DFT results

Within ωB97M-V//ωB97X-D3(BJ), dissociative electron ionisation of an isolated ReO2Br molecule giving neutral ReOBr, O⁺ and 2 outgoing electrons (remark: not checked against measurements) is found to have a thermochemical threshold Eth(0 K) of 20.40 eV.
the gas-phase ion-pair formation e⁻ + 4-FC6H4NH2 → C6H6N⁺ (SMILES Nc1cc[c]cc1) + F⁻ + e⁻ (parent molecule: 4-fluoroaniline) was studied in B2GP-PLYP-D3(BJ)//ωB97X-D3(BJ) (remark: not checked against measurements), where its thermochemical threshold Eth(0 K) equals 9.70 eV.
Within CCSD(T)//ωB97X-D3(BJ), the gas-phase dissociative electron attachment e⁻ + BMeBr2 → BMeBr + Br⁻ (remark: not checked against measurements) is found to have a thermochemical threshold Eth(0 K) of 1.09 eV.
Within r2SCAN-D4//ωB97X-D3(BJ), the gas-phase dissociative electron attachment e⁻ + MoCp(allyl) → Mo(allyl)⁻ + Cp (remark: not checked against measurements; a ground state's spin is unsure) is found to have a thermochemical threshold Eth(0 K) of 3.28 eV.
Within ωB97M-V//ωB97X-D3(BJ), the gas-phase electron-impact dissociative ionization e + NiOBr → NiBr⁺ + O + 2e (remark: not checked against measurements; unsure, as CCSD(T) disagrees; a ground state's spin is unsure) is found to have a thermochemical threshold Eth(0 K) of 12.14 eV.
the gas-phase dissociative electron attachment e⁻ + InMe(dmae) → InMe + dmae⁻ (dmae: 2-dimethylaminoethoxo) was studied in ωB97M-V//ωB97X-D3(BJ) (remark: not checked against measurements), where its thermochemical threshold Eth(0 K) equals 0.65 eV.
Within r2SCAN-D4//ωB97X-D3(BJ), the gas-phase dissociative electron attachment e⁻ + SnF(dmamp) → Sn(dmamp) + F⁻ (dmamp: 1-dimethylamino-2-methyl-2-propoxo) (remark: not checked against measurements) is found to have a thermochemical threshold Eth(0 K) of 2.21 eV.
the gas-phase ion-pair formation e⁻ + HfCp2 → HfCp⁺ + Cp⁻ + e⁻ was studied in PBE0-D3(BJ)//ωB97X-D3(BJ) (remark: not checked against measurements; a ground state's spin is unsure), where its thermochemical threshold Eth(0 K) equals 8.82 eV.
Within r2SCAN-D4//ωB97X-D3(BJ), the gas-phase dissociative ionization e⁻ + AsH2(NEt2) → AsH(NEt2) + H⁺ + 2 e⁻ (remark: not checked against measurements) is found to have a thermochemical threshold Eth(0 K) of 16.30 eV.
Within r2SCAN-D4//ωB97X-D3(BJ), the gas-phase dissociative ionization e⁻ + W(NH2)3 → W(NH2)2⁺ + NH2 + 2 e⁻ (remark: not checked against measurements) is found to have a thermochemical threshold Eth(0 K) of 10.41 eV.
the gas-phase dissociative electron attachment e⁻ + WOCl2 → WOCl + Cl⁻ was studied in PBE0-D3(BJ)//ωB97X-D3(BJ) (remark: not checked against measurements; a ground state's spin is unsure), where its thermochemical threshold Eth(0 K) equals 1.12 eV.
the gas-phase ion-pair formation e⁻ + SnMe4 → SnMe3⁺ + CH3⁻ + e⁻ was studied in CCSD(T)//ωB97X-D3(BJ) (remark: not checked against measurements), where its thermochemical threshold Eth(0 K) equals 9.32 eV.